Computed values

Compound & Space group & Case & Theory & Highest power factor over relaxation time (300 K) [×10¹⁰ W/(m K² s)] & Highest power factor over relaxation time (600 K) [×10¹⁰ W/(m K² s)] & Highest power factor over relaxation time (900 K) [×10¹⁰ W/(m K² s)] \\
\hline
Pb2ZrTiO6 & P4mm & holes & r²SCAN+SOC & 7.0 & 19 & 36 \\